Simulation summary

MACE-MPA-0 (machine-learned potential) predicts that InZn4Cu5 in P4/mmm has an atomic volume of 13.8 Å³/atom.

HSE06 gives Zn8S6TeSe in Pm a calculated E_gap of 2.89 eV.

PBEsol predicts that Co2Si3 in P-4c2 has a DOS within ~0.4 eV of E_F of 0.659 states/eV per atom.

HSE06 gives Ge3Si5 in Fmm2 a calculated E_gap of 0.95 eV.